Calculated properties

Within RPBE//rev-vdW-DF2, the reaction cyclo[CCHCHCHCH]* → cyclo[CCCHCHCH]* + H* on Al/Sc-terminated Al3Sc(111) is found to have an activation barrier from the adsorbed reactant of 1.38 eV.

Within RPBE//rev-vdW-DF2, the bond scission of adsorbed Al(C2H5)I that gives AlI* and C2H5* on the Al-terminated (110) surface of Al3Ta (remark: the saddle has no imaginary mode on a rigid slab) is found to have an activation barrier from the adsorbed reactant of 0.76 eV.

the reaction TiHCl3* → TiCl3* + H* on Al-terminated γ-TiAl(110) was studied in rev-vdW-DF2 (remark: this method missed its lab check), where its activation barrier from the adsorbed reactant equals 0.54 eV.

the H-transfer step from adsorbed CHC(CH)O to the Ru(10-15) surface, CHC(CH)O* → CHC(C)O* + H* was studied in rev-vdW-DF2 (remark: this method missed its lab check), where its activation barrier from the adsorbed reactant equals 0.41 eV.

the elementary step BH2OC(CH3)(CHC(CH3)(O))* → BHOC(CH3)(CHC(CH3)(O))* + H* over the Mo(321) slab was studied in rev-vdW-DF2 (remark: this method missed its lab check), where its activation barrier from the adsorbed reactant equals 0.20 eV and its energy of the transition state relative to the gas-phase reactant equals -3.35 eV.

Within optB88-vdW//rev-vdW-DF2, the H-transfer step from adsorbed BH2 to the Rh(111) surface, BH2* → BH* + H* (remark: the same calculation in rev-vdW-DF2 missed its lab check) is found to have an activation barrier from the adsorbed reactant of 0.01 eV.

Within RPBE//rev-vdW-DF2, the reaction C2H6* → 2 CH3* on Si-terminated hexagonal MoSi2(10-11) (remark: only an estimate, as no saddle converged; the reactant is unbound in this method, so this means little) is found to have an activation barrier from the adsorbed reactant of 2.46 eV.

the elementary step SiH2SiH2* → 2SiH2* on silicon-terminated IrSi(011) (indexed with b < a < c) was studied in rev-vdW-DF2 (remark: this method missed its lab check; an adsorbate has partly split; a pose with a barely broken bond is lower), where its activation barrier from the adsorbed reactant equals 0.50 eV.

Within rev-vdW-DF2, the reaction H2* → 2 H* on Al/Ni-terminated NiAl(110) precovered with 12.8 Al per nm² (0.94 nm² cell) (remark: this method missed its lab check on clean surfaces' barriers) is found to have an activation barrier from the adsorbed reactant of 0.97 eV, a reverse activation barrier from the separately adsorbed products of 1.10 eV, an energy of the transition state relative to the gas-phase reactant of 0.92 eV and an energy of the transition state less that on the clean surface, both relative to the gas of 0.75 eV.

the dissociation of adsorbed TiBr into adsorbed Ti and adsorbed Br on the Si-terminated (111) surface of C54 TiSi2 was studied in RPBE//rev-vdW-DF2 (remark: the top lies below the separated reactants or products), where its activation barrier from the adsorbed reactant equals 0.97 eV.

the reaction CHC* → CH* + C* on Ni/Si-terminated NiSi(010) (axes b < a < c) was studied in optB88-vdW//rev-vdW-DF2 (remark: the same calculation in rev-vdW-DF2 missed its lab check; the saddle has no imaginary mode on a rigid slab; the barrier may be too low, as DFT didn't follow the whole path), where its activation barrier from the adsorbed reactant equals 0.85 eV.

Within optB88-vdW//rev-vdW-DF2, *C2H5 → *C2H4 + *H on theta-CuAl2(001) (Al-terminated) (remark: the same calculation in rev-vdW-DF2 missed its lab check) is found to have an activation barrier from the adsorbed reactant of 1.26 eV.

Ir(211): cyclo[CCHCH(O)CHCHCH]* → cyclo[CCCH(O)CHCHCH]* + H* was studied in rev-vdW-DF2 (remark: this method missed its lab check), where its activation barrier from the adsorbed reactant equals 0.47 eV.

the reaction SiHBr2* → SiHBr* + Br* on Si-terminated ZrSi2(021) (axes c < a < b) was studied in r²SCAN+rVV10//rev-vdW-DF2 (remark: the same calculation in rev-vdW-DF2 missed its lab check), where its activation barrier from the adsorbed reactant equals 0.52 eV.

Within optB88-vdW//rev-vdW-DF2, the transfer of a cyclo[CCHCHCHCHCH] ligand from Mo(cyclo[CCHCHCHCHCH])(C6H6)* to the Si-terminated Mo3Si(110) surface, leaving Mo(C6H6)* (remark: the same calculation in rev-vdW-DF2 missed its lab check) is found to have an activation barrier from the adsorbed reactant of 0.43 eV.

Within RPBE//rev-vdW-DF2, SiF2CH3* dissociation to CH3* + SiF2* on Si-terminated WSi2(112) (tetragonal phase) (remark: only an estimate, as no saddle converged) is found to have an activation barrier from the adsorbed reactant of 1.21 eV.

SiH2F2(ads) → SiH2F(ads) + F(ads) on Si-terminated PtSi(011) (axes b < a < c) was studied in optB88-vdW//rev-vdW-DF2 (remark: the same calculation in rev-vdW-DF2 missed its lab check), where its activation barrier from the adsorbed reactant equals 0.73 eV and its energy of the transition state relative to the gas-phase reactant equals 0.43 eV.

Within RPBE//rev-vdW-DF2, the reaction SiH2CH3* → SiHCH3* + H* on Co/Si-terminated CoSi(100) is found to have an activation barrier from the adsorbed reactant of 0.09 eV.

Within rev-vdW-DF2, the reaction SiH3OC(CH3)(CHC(CH3)(O))* → SiH2OC(CH3)(CHC(CH3)(O))* + H* on Ru/Si-terminated CsCl-type RuSi(110) (remark: this method missed its lab check; a lower, chelated state may have been missed; it probably has a faster way to split) is found to have an activation barrier from the adsorbed reactant of 0.28 eV.

Within r²SCAN+rVV10//rev-vdW-DF2, the reaction Al(CH3)2BrCl* → Al(CH3)2Cl* + Br* on Al-terminated Al3Ti(110) (remark: the same calculation in rev-vdW-DF2 missed its lab check) is found to have an activation barrier from the adsorbed reactant of 0.53 eV.

the reaction Ti(CH3NCH2)(N(CH3)2)Cl2* → Ti(N(CH3)2)Cl2* + CH3NCH2* on N/Ti-terminated TiN(100) was studied in optB88-vdW//rev-vdW-DF2 (remark: the same calculation in rev-vdW-DF2 missed its lab check), where its activation barrier from the adsorbed reactant equals 1.08 eV.

Within rev-vdW-DF2, the reaction cyclo[CCHCHCHCH]* → cyclo[CCCHCHCH]* + H* on Ni-terminated δ-Ni2Si(100) (axes b < a < c) (remark: this method missed its lab check) is found to have an activation barrier from the adsorbed reactant of 0.76 eV.

dissociation of adsorbed CH3CHCH2 into CH2CHCH2* and H* on Si-terminated NiSi2(111) was studied in RPBE//rev-vdW-DF2, where its activation barrier from the adsorbed reactant equals 0.83 eV and its energy of the transition state relative to the gas-phase reactant equals 0.50 eV.

Within optB88-vdW//rev-vdW-DF2, the reaction SiH2SiH2* → 2 SiH2* on Si-terminated TaSi2(10-12) (remark: the same calculation in rev-vdW-DF2 missed its lab check; an adsorbate has partly split) is found to have an activation barrier from the adsorbed reactant of 0.27 eV.